DFT results

When a neutral Zn vacancy defect (Vac_Zn) in Zr2Cu2Zn (No. 127) (30-atom supercell) is calculated with r²SCAN, the density of states within about 0.4 eV of the Fermi level is 0.878 states/eV per atom.
We ran MACE-MPA-0 (machine-learned potential) on Ba4ZrTaRu2O12 (No. 166) and found that its elastic constant C44 is 17.63 GPa, its highest zone-centre vibration of the computed cell is 742.3 cm⁻¹, its Poisson's ratio (Hill average) is 0.361, its longitudinal speed of sound in a polycrystal is 4.895 km/s, its transverse speed of sound in a polycrystal is 2.283 km/s and its elastic Debye temperature is 311.4 K.